First-principles data

At the DFT-LDA level, the (10-10) surface of ScInN2 [R-3m] (5.6 Å film) shows a work function φ of 4.7 eV.
At the DFT (PBEsol) level, a (0001) slab of WPb2 [No. 180] (slab thickness = 12.6 Å) shows a work function φ of 4.2 eV.